Calculated properties

We ran r²SCAN ΔSCF on a substitutional Ge impurity at the Al site paired with interstitial O in alpha-alumina (R-3c) (charge -3, atom: Al with 7 O at 1.83 to 2.35 Å, 1.9 Å from the defect) (remark: such values missed their lab check, which had only other elements) and found that its Al 2p core-level shift (CLS) referenced to the ideal bulk crystal is -0.86 eV, its initial-state term of ΔE_B(Al 2p) (defective minus perfect crystal) is -0.79 eV and its ΔE_B(Al 2p) due to final-state effects (vs. the pristine host) is -0.07 eV.